Calculated properties

When an epitaxial Pt film lattice-matched in plane to bare Ta-terminated θ-TaN(0001) is calculated with RPBE (remark: the same calculation in r2SCAN+rVV10 missed its lab check on wetting), the wetting energy per atom for monolayer 1 (relative to unstrained bulk metal, negative if wetting is favorable) is -1.49 eV, the formation energy per atom of monolayer 2 relative to the unstrained bulk metal is 0.03 eV, the formation energy per atom of monolayer 3 relative to the unstrained bulk metal is 0.25 eV, the change in surface energy on adding the first monolayer, relative to the bulk metal is -3.21 J m-2 and the average energy per atom to desorb the whole first monolayer as free atoms is 6.32 eV.
We ran r2SCAN-D4//ωB97X-D3(BJ) on the exit-channel complex of the gas-phase TaI5 + AlH3 → TaHI4 + AlH2I ligand exchange (singlet) (remark: not checked against measurements) and found that its relative enthalpy at 298 K (vs. separated reactants) is -172.0 kJ mol⁻¹.
When Co on N's site in TiAlN2 (I41/amd) (an ordered alloy) is calculated with RPBE on r2SCAN geometries (remark: not checked against measurements), the Co impurity formation energy, referenced to bulk Co and N2 is 6.42 eV.
When N on O's site in amorphous In-Zn oxide (In:Zn = 1:1) (at an O site originally bonded to Zn at 1.95 Å, In at 2.05 Å, In at 2.11 Å) is calculated with DD-PBE0 (remark: a learned potential made the glass; not checked against measurements, and a related check on crystals missed; one site in one model), the (-1/+1) defect level below the bottom of the conduction band is 0.53 eV and the (-1/+1) defect level above the top of the valence band is 2.23 eV.
We ran r²SCAN on interstitial H in Ta (tantalum metal) (Im-3m, #229) (most stable site, H next to 4 Ta) and found that its shortest H-Ta interatomic distance is 1.92 Å and its separation of the hydrogen atom from the closest ideal H-neighboring tantalum lattice site is 1.85 Å.
We ran HSE06 on r2SCAN geometries on a Ga atom (bonded to 4 O; 3.35 Å from the defect) at interstitial H (charge -1; as a hydroxyl; nearest metals Ga at 2.5 Å, In at 2.6 Å, Ga at 2.8 Å, In at 3.2 Å and In at 3.3 Å) in non-crystalline In-Ga oxide of metal composition In:Ga = 1:1 (remark: such values missed their lab check; a learned potential made the glass; metals trap two of the electrons, and in HSE06 such forms are almost never as stable as charge +1) and found that its ⁷¹Ga quadrupolar coupling constant C_Q is -24.5 MHz.
When the H3O⁺-assisted cleavage of the Si–N bond of Si(NH2)3-NHSiH3 (a Si3N4 model cluster) by H3PO4 in water (3 further explicit waters, etchant at 1 mol/L, its parts already together, associative path) is calculated with LC-ωPBE-D3(BJ)/SMD//B3LYP-D4 (remark: this method missed its lab check), the relative Gibbs energy of intermediate 3 (adduct, 25 °C, separated reactants = 0) is -141.9 kJ mol⁻¹, the fourth transition-state free energy with respect to infinitely separated reactants (2 hydrogen transfers, 25 °C) is -142.4 kJ mol⁻¹, the ΔG of adduct intermediate IM4 with respect to the separate reactants at 25 °C is -154.2 kJ mol⁻¹, the free energy ΔG at 25 °C of transition state 5 (transfer of hydrogen) relative to the free reactants is -152.6 kJ mol⁻¹, the ΔG of the fifth intermediate (adduct) vs. separated reactants at 25 °C is -172.2 kJ mol⁻¹ and the TS6 Gibbs energy vs. free reactants (Si-N bond rupture, 25 °C) is -121.2 kJ mol⁻¹.
When removal of the CH3C(CH2)(CH3)N ligand from adsorbed Mo(CH3C(CH2)(CH3)N) on Mo(110) to form Mo* + CH3C(CH2)(CH3)N* is calculated with RPBE//rev-vdW-DF2 (remark: this method puts whole depositions too far uphill), the reaction energy E_rxn, non-interacting separate adsorbates is -0.29 eV.
When Cu on B's site in cubic BAs (F-43m) (charge -2, no free-carrier scattering, 1e20 defects/cm³) is calculated with HSE06 (partly with r2SCAN force constants) + T-matrix and Boltzmann transport (remark: the same calculation in r2SCAN missed its lab check on dopants that give free carriers), the loss of lattice thermal conductivity (LTC) at 300 K is 91 % and the thermal resistivity increment ΔW (300 K) is 6.0 m K/kW.
When boron incorporated at one Si lattice site 3.1 Å beneath the Si-terminated (111) surface of TiSi2 (C54) (axes a < b < c, B relaxes off the site) is calculated with rev-vdW-DF2 (remark: this method missed its lab check on pure metals; the clean surface is partly reconstructed), the E_form(B_Si) with respect to BH3(g) − 3/2 H2(g) and solid Si is 0.43 eV and the E_seg (vs. equivalent site 4.4 Å deep, negative when this site is preferred) is 0.12 eV.
We ran rev-vdW-DF2 on decomposition of adsorbed Ru(PF3)4 to adsorbed Ru(PF3)3 and adsorbed PF3 on the Ru(0001) surface (remark: the saddle has no imaginary mode on a rigid slab) and found that its Ru-P bond length in the transition state (breaking bond) is 2.37 Å, its net Bader charge of the adsorbate at the transition state is -0.60 e and its ΔE_ZPE‡ for the forward reaction is -0.01 eV.
We ran rev-vdW-DF2//r2SCAN+rVV10 on the reaction SiH2Cl2(g) → SiH2Cl* + Cl* (dissociative adsorption) at two neighbouring top atoms (bare C and bare C) on 4H-SiC(000-1) with all other sites capped by H (0.98 nm² cell) (remark: not checked against measurements) and found that its ΔE_rxn from the separated reactants to the product is -2.97 eV.
When F on the O site in alpha-aluminum oxide (R-3c, #167) (charge -1, F relaxed off the site, like an interstitial beside a vacancy, no free-carrier scattering, 1e20 defects/cm³, averaged over directions) is calculated with HSE06 (partly with r2SCAN force constants) + T-matrix and Boltzmann transport (remark: the same calculation in r2SCAN missed its lab check on dopants that give free carriers), the lattice thermal conductivity κ_L at 300 K in the mass-only approximation for defect scattering is 37.3 W/m-K.
We ran r2SCAN+rVV10 on Ni2 cluster on defective freestanding 1L-MoS2, with 1 of every 16 top-face S atoms missing (lowest form found, unreacted with the surface) (remark: this method missed its lab check) and found that its per-atom energy with the bulk metal as zero is 1.18 eV and its E_b/n relative to isolated gas-phase atoms (positive = bound) is 3.67 eV.
We ran r²SCAN on an O–Ga defect pair (O_N–Ga_Al) in 2H-aluminum nitride (charge -1) (remark: such values missed their lab check) and found that its initial-state N 1s core-level binding-energy shift relative to the perfect crystal, averaged over 2 atoms 2.8 Å from the defect center is -0.61 eV, its defect-induced change in the 1s binding energy of one nitrogen atom 3.0 Å from the center of the defect (initial-state model, relative to the perfect crystal) is -0.94 eV, its initial-state N 1s core-level binding-energy shift relative to the perfect crystal, averaged over 2 atoms 3.4 Å from the defect center is -0.56 eV, its defect-induced change in the 1s binding energy of one nitrogen atom 3.5 Å from the center of the defect (initial-state model, relative to the perfect crystal) is -0.70 eV and its defect-induced change in the 1s binding energy of one nitrogen atom 3.6 Å from the center of the defect (initial-state model, relative to the perfect crystal) is -0.68 eV.
We ran PBEsol on Ru_5 on monolayer h-BN (lowest form found, unreacted with the surface) (remark: the same calculation in r2SCAN+rVV10 missed its lab check) and found that its energy gain per atom on clustering of isolated adatoms (positive if clustering is favourable) is 2.82 eV, its energy cost of splitting off one atom as an isolated adatom is 4.75 eV, its per-atom energy with the bulk metal as zero is 3.33 eV, its E_b/n relative to isolated gas-phase atoms (positive = bound) is 4.44 eV and its binding energy relative to separate adsorbed clusters of 3 and 2 atoms (positive if bound) is 6.12 eV.
We ran r²SCAN on an O atom (bonded to 1 In and 2 Ga; 2.94 Å from the defect) at an O vacancy holding one H (charge +1; as H on metal; the missing O was bonded to 3 Ga; nearest metals Ga at 1.8 Å, Ga at 2.0 Å, Ga at 2.1 Å, Ga at 2.8 Å and Ga at 3.4 Å) in amorphous 1:4:1 indium-gallium-zinc oxide (remark: such values missed their lab check; a learned potential made the glass) and found that its ¹⁷O quadrupolar coupling constant C_Q is 5.87 MHz and its quadrupole asymmetry parameter η is 0.60.
When gaseous SiH(OMe)3 (name: trimethoxysilane) is calculated with CCSD(T)//ωB97X-D3(BJ) (remark: not checked against measurements), the ionisation energy (vertical) is 10.80 eV and the adiabatic IE is 9.94 eV.
We ran HSE06 on r2SCAN+rVV10 geometries on monolayer GeSe in the SnS structure (at -4% biaxial strain, in a form with no polar shift, on the polar form's lattice) (remark: not checked against measurements) and found that its E − E_polar is 334.78 meV per 4-atom cell.
When a subsurface N interstitial in IrAl(110) (Al/Ir termination) (2.0 N atoms/nm², most stable site up to 2.15 Å deep) is calculated with rev-vdW-DF2, the greatest distance moved by a host atom is 0.56 Å and the host strain energy E_strain is 1.04 eV.
We ran LAK on r2SCAN geometries on an O atom (neighbours Zn at 1.95 Å (which has 4 O), Ga at 2.03 Å (5 O), In at 2.15 Å (3 O), In at 2.15 Å (6 O); 3.32 Å from the defect) at an O vacancy (charge +1; the missing O was bonded to 1 In, 1 Ga and 2 Zn; nearest metals In at 1.7 Å, Ga at 2.0 Å, Zn at 2.3 Å, Zn at 2.6 Å and Ga at 3.5 Å) in amorphous InGaZnO4 (cooled at 3 K/ps) (remark: a learned potential made the glass; this form is never the stable one in HSE06) and found that its integrated s spin density within the atom's PAW sphere is 0.002 electrons and its p contribution to the atom's net spin in its projector augmented-wave (PAW) sphere is 0.044 electrons.
We ran r2SCAN+rVV10 on the reaction Si-O + HCl → Si-Cl + H-O of one molecule with one Si-O bond in organosilicate glass (SiCOH) with two methyl groups to three Si (modelled as Si27C18O45H54) (at one 1.64 Å bond picked for a low product, with the attacked Si bonded to 3 O and 1 C, and the leaving O to 2 Si at an angle of 140° to the bond, at the transition state) (remark: the glass is a bond-switching model) and found that its Si···O separation of the attacked centre and the leaving atom is 2.02 Å, its distance between the attacked Si and the Cl of the molecule is 2.33 Å, its distance between the Cl of the molecule and the transferred H is 2.03 Å and its distance d(O–H) between the leaving and transferred atoms is 0.99 Å.
When a vacuum-separated ZrO2 (111) slab containing 5 cation layers and constructed from the monoclinic structure (space group P21/c) (with 5 H2O taken up on each face per 49 Å² cell) is calculated with one-shot HSE06 on r2SCAN+rVV10 orbitals and geometries (remark: not checked against measurements), the total energy referenced to the bulk monoclinic (P21/c) crystal and isolated H2O molecules at T = 0 K is -89.4 meV per cation.
We ran rev-vdW-DF2//r2SCAN+rVV10 on the ligand transfer F* + Sn(acac)2 → acac* + SnF(acac), which hands acac to a top Hf atom (originally bonded to 5 F and 3 O) on fluorinated m-HfO2(-111), F areal density 18.3 × 10¹⁴ cm⁻² (1.31 nm² cell) (remark: r2SCAN+rVV10 missed its lab check on barriers; a lower path may exist; crowded by its periodic images; the starting site has a lower form; the surface is metastable, as it has a lower form) and found that its E_a from the adsorbed state is 0.27 eV, its E_TS relative to the separated reactants is -0.37 eV and its E_TS − E_products(ads) is 1.52 eV.
When the transition-state structure for vapor-phase formation of SiH(OCH3)2(CH2CH2CH3) and Si(OCH3)(OSiH3)3 from Si(OCH3)3(CH2CH2CH3) and SiH(OSiH3)3 (singlet path; second reactant: a molecular model of a hydride; surface modeled: silica) is calculated with ωB97X-D3(BJ), the Si-O distance (forming bond) is 1.70 Å and the Mayer bond order of the incipient Si···O bond is 0.89.
We ran rev-vdW-DF2 on r2SCAN+rVV10 geometries on an isolated Ru atom on suspended single-layer h-BN containing a hexavacancy whose 6 edge atoms are each passivated by one H (remark: the same calculation in r2SCAN+rVV10 missed its lab check; a lower site may be missing; the atom pulls one of the sheet's from its place; a lower state that displaces an atom of the sheet isn't counted) and found that its depth of the deepest binding site below the free-atom energy (positive if bound) is 2.19 eV and its relative energy of the deepest site (zero: adatom on pristine sheet) is -1.04 eV.
We ran r²SCAN on an In atom (bonded to 5 O; 3.62 Å from the defect) at an O vacancy holding one H (charge -1; as H on metal; the missing O was bonded to 1 In, 1 Ga and 2 Zn; nearest metals Zn at 2.0 Å, In at 2.1 Å, Zn at 2.3 Å, Ga at 2.4 Å and Zn at 2.9 Å) in amorphous 5:1:6 indium-gallium-zinc oxide (remark: not checked against measurements; a learned potential made the glass; it may ionize in a larger cell; metals trap two of the electrons, and in HSE06 such forms are almost never as stable as charge +1; without the cell's charged background, about 0.2 eV higher per unit of positive charge; with the core hole its sign may differ) and found that its initial-state ΔBE(In 1s) vs. the In mean in the defect-free film is -0.41 eV and its initial-state In 1s core-level binding energy shift relative to the same atom in the defect-free structure is -0.38 eV.
We ran PBEsol on rescaled r2SCAN geometries on N bound to the Al vacancy in PtAl2 (platinum dialuminide) (Fm-3m, #225) (remark: not checked against measurements; a lower, broken-up form of the interstitial isn't counted) and found that its log10 of the vacancy concentration per host atom required to trap 50% of the N at 100 °C is -15.4, its log10 of the vacancy concentration per host atom required to trap 50% of the N at 400 °C is -8.7 and its log10 of the vacancy concentration per host atom required to trap 50% of the N at 800 °C is -5.6.
We ran r2SCAN on r2SCAN+rVV10 geometries on intact adsorbed BBr3 on adsorbate-free Cu(111) (coverage 1.14 per nm²) (remark: at best metastable, as a reacted form is lower) and found that its work function after adsorption is 4.70 eV.
When a single helium atom on a pristine suspended single-layer 1H-MoS2 membrane is calculated with rev-vdW-DF2 on r2SCAN+rVV10 geometries (remark: r2SCAN+rVV10 missed its lab check on the few such cases measured), the physisorption energy (negative if bound) is -0.016 eV.
We ran r²SCAN on the 14 O atoms (those within 4 Å of the defect) at interstitial H (charge -1; as H on metal; nearest metals Ga at 1.6 Å, Ga at 2.1 Å, Ga at 2.8 Å, Ga at 2.8 Å and Ga at 3.5 Å) in glassy Ga2O3 (remark: not checked against measurements; a learned potential made the glass; usually not the lowest form at this charge; without the cell's charged background, about 0.2 eV higher per unit of positive charge) and found that its average initial-state O 1s core-level binding energy shift relative to the same atoms in the defect-free structure is -0.17 eV.
We ran harmonic transition-state theory on RPBE//rev-vdW-DF2 on the reaction Cu(dmap)2* → Cu(dmap)* + dmap* on Al-terminated θ-CuAl2(001) precovered with 1.6 dmap per nm² (1.83 nm² cell, dmap: 1-dimethylamino-2-propoxide) (remark: the layer rearranges into a higher form than its reference, and a lower one may exist; the surface itself rearranges; the barrier may be far too high, as the top wasn't joined to the reactant; no saddle, as the path falls straight to the products; may be too fast, as any rise to the separated fragments isn't counted) and found that its base-10 logarithm of the forward reaction rate constant in s⁻¹ at 200 °C is -6.8, its base-10 logarithm of the forward reaction rate constant in s⁻¹ at 300 °C is -3.5 and its base-10 logarithm of the forward reaction rate constant in s⁻¹ at 400 °C is -1.2.